Computed values

Q: What does PBEsol give for trigonal In<sub>6</sub>As<sub>5</sub>Sb [P3m1] (-4.5% (11-20) biaxial strain, out-of-plane dimension fixed)?
A: The nearest-neighbor distance averaged over all atoms is 2.566 Å, the shortest bond length from Sb to its first coordination sphere is 2.681 Å and the first-shell Sb bond distance (max.) is 2.717 Å.

Q: What does PBE+D3(BJ) give for tetragonal AlPS<sub>4</sub> [P-42c] (+3% (001) biaxial strain, out-of-plane dimension fixed)?
A: The nearest-neighbor distance averaged over all atoms is 2.116 Å, the shortest bond length from P to its first coordination sphere is 2.082 Å and the first-shell P bond distance (max.) is 2.082 Å.

Q: What does PBEsol give for trigonal MnFeCoNi [P3m1] (with the lattice vectors of MnFePdNi) (remark: doubtful)?
A: The nearest-neighbor distance averaged over all atoms is 2.465 Å and the mean Co-site bond distance (CN = 12) is 2.538 Å.

Task: estimate the PBEsol result for orthorhombic ordered Ba<sub>0.5</sub>Sr<sub>0.5</sub>TiO<sub>3</sub> [Amm2] (+3% (001) biaxial strain, out-of-plane dimension fixed).
Answer: nearest-neighbor distance averaged over all atoms 2.063 Å, shortest bond length from Sr to its first coordination sphere 2.640 Å and first-shell Sr bond distance (max.) 2.952 Å